DFT results

| crystal | space group | functional | result |
|---|---|---|---|
| NaYIn₄S₈ | No. 160 | r²SCAN | hole effective mass in the ab plane 2.0 m0; c-axis hole mass mh,c 5.0 m0 |
| GeOCl₂ | No. 52 | r²SCAN+rVV10 | mh* (∥ a) 7.7 m0; hole effective mass along the b axis 9.2 m0; c-axis hole mass mh,c 25 m0 |
| Cs₂MnI₂Cl₂ | No. 12 | r²SCAN+U+rVV10 | hole effective mass along the b axis 1.4 m0; hole effective mass at 4° from the normal to the bc plane 4.7 m0; mh at 4° to [001] 9.8 m0 |
| C₅H₁₃ClN₂O₂S | No. 11 | r²SCAN+rVV10 | hole effective mass along a direction 8° from [101̄] 2.0 m0; hole effective mass along a direction 8° from [101] 4.9 m0 |